Simulation summary

At the DFT (PBEsol) level, SnGeCS (space group R3m) (at 8 GPa) shows a calculated energy band gap of 0.00 eV. At the DFT-LDA level, AsBiPd<sub>2</sub>Sr (space group I4mm) (constrained to the SrPd<sub>2</sub>AsSb lattice) shows a calculated energy band gap of 0.00 eV. At the HSE06 hybrid DFT level, O<sub>6</sub>PbSc<sub>2</sub>Ti (space group R32) (pressure: 6 GPa) shows a calculated energy band gap of 2.42 eV. At the GW (G0W0@LDA) level, tetragonal perovskite barium titanate (-4.5% [001] uniaxial strain) shows a calculated energy band gap of 3.25 eV. As measured, unstrained BaTiO3 (perovskite, P4mm) has a band gap of 3.3 eV (approximate). According to DFT-LDA, LiO<sub>6</sub>RbTa<sub>2</sub> (space group R3) (constrained to the KLiTa<sub>2</sub>O<sub>6</sub> lattice) has a calculated energy band gap of 2.52 eV. According to PBE0, CsAgPb2I6 (space group P4/mmm) has a calculated energy band gap of 2.15 eV. According to r2SCAN meta-GGA, Mg2GaVP4 (space group I-4) (+2% biaxial strain in the (100) plane, other dimensions held) has a calculated energy band gap of 0.21 eV. According to DFT-LDA, Ga<sub>2</sub>Ge<sub>2</sub>O<sub>5</sub> (space group P-3m1) has a calculated energy band gap of 0.69 eV.